First-principles data

r2SCAN meta-GGA run on monoclinic MgCo8CdB8 [P21/m] finished: modulus of elasticity in shear = 108 GPa, E = 274 GPa
DFT (PBEsol) run on Ni3Al2Te2 [R-3m] finished: modulus of elasticity in shear = 31 GPa, E = 78 GPa
r2SCAN meta-GGA run on orthorhombic ZrGaGe2 [Cmcm] finished: modulus of elasticity in shear = 65 GPa, E = 162 GPa
r2SCAN meta-GGA run on LiBaAl3N4 [P42/m] finished: modulus of elasticity in shear = 96 GPa, E = 233 GPa
r2SCAN meta-GGA run on CuAl3PN5 [P21] finished: modulus of elasticity in shear = 121 GPa, E = 305 GPa
r2SCAN+rVV10 run on rhombohedral Sr2Pd [R-3m] finished: modulus of elasticity in shear = 8 GPa, E = 20 GPa
DFT (PBEsol) run on monoclinic YZr2O5Cl [P21/c] finished: modulus of elasticity in shear = 50 GPa, E = 123 GPa
DFT (PBEsol) run on rhombohedral AcSc7In8F48 [R-3] finished: modulus of elasticity in shear = 22 GPa, E = 45 GPa
r2SCAN meta-GGA run on hexagonal CaAu5 [P6/mmm] finished: modulus of elasticity in shear = 30 GPa, E = 83 GPa
r2SCAN meta-GGA run on TiCuGaGe [Pmmm] finished: modulus of elasticity in shear = 57 GPa, E = 149 GPa
r2SCAN meta-GGA run on orthorhombic Ti5NbN4 [Pmmm] finished: modulus of elasticity in shear = 114 GPa, E = 292 GPa
r2SCAN meta-GGA run on cubic Y2RuRh [Fm-3m] finished: modulus of elasticity in shear = 51 GPa, E = 133 GPa
r2SCAN meta-GGA run on tetragonal Li5Pd3H5 [P4/mmm] finished: modulus of elasticity in shear = 29 GPa, E = 72 GPa
r2SCAN+U run on Sr3Cu2Mo4O16 [P-1] finished: modulus of elasticity in shear = 22 GPa, E = 56 GPa
r2SCAN meta-GGA run on monoclinic Cs2Rb2BaSrTh2O8 [P2] finished: modulus of elasticity in shear = 29 GPa, E = 76 GPa
r2SCAN+rVV10 run on trigonal MgGe8Te2 [P-3m1] finished: modulus of elasticity in shear = 33 GPa, E = 84 GPa
r2SCAN meta-GGA run on tetragonal Li3VS4 [I-42m] finished: modulus of elasticity in shear = 12 GPa, E = 32 GPa
r2SCAN meta-GGA run on trigonal NaSc2Ti4Nb4N11 [P-3m1] finished: modulus of elasticity in shear = 165 GPa, E = 403 GPa
r2SCAN meta-GGA run on tetragonal SrAl3Ge [P4/mmm] finished: modulus of elasticity in shear = 17 GPa, E = 45 GPa
r2SCAN+rVV10 run on tetragonal RbInTe2 [I4/mcm] finished: modulus of elasticity in shear = 13 GPa, E = 33 GPa
r2SCAN+rVV10 run on monoclinic WO(P2O7) [C2/m] finished: modulus of elasticity in shear = 44 GPa, E = 107 GPa
r2SCAN+rVV10 run on monoclinic SrCa3SiTe2 [C2] finished: modulus of elasticity in shear = 23 GPa, E = 57 GPa
r2SCAN+rVV10 run on tetragonal Zr8TiNbZn2Sb4 [P42/mcm] finished: modulus of elasticity in shear = 65 GPa, E = 167 GPa
r2SCAN meta-GGA run on hexagonal Ca5Sb3 [P63/mcm] finished: modulus of elasticity in shear = 27 GPa, E = 66 GPa
r2SCAN meta-GGA run on BiCuO3 [R3c] finished: modulus of elasticity in shear = 61 GPa, E = 159 GPa
r2SCAN+U run on monoclinic CuNi4O5 [C2/m] finished: modulus of elasticity in shear = 93 GPa, E = 242 GPa
r2SCAN meta-GGA run on orthorhombic La2Ni2Ir [Cmce] finished: modulus of elasticity in shear = 16 GPa, E = 44 GPa
r2SCAN meta-GGA run on monoclinic BeGeSi29N40 [Pm] finished: modulus of elasticity in shear = 134 GPa, E = 340 GPa
r2SCAN+rVV10 run on orthorhombic Ba4SrNiBi2 [Pbam] finished: modulus of elasticity in shear = 15 GPa, E = 39 GPa
r2SCAN meta-GGA run on Pd2GeP [Pmc21] finished: modulus of elasticity in shear = 29 GPa, E = 81 GPa
r2SCAN+rVV10 run on orthorhombic Mg3TeSe2 [Cmcm] finished: modulus of elasticity in shear = 33 GPa, E = 83 GPa
r2SCAN+U run on monoclinic Ca3V17O20 [C2/m] finished: modulus of elasticity in shear = 96 GPa, E = 243 GPa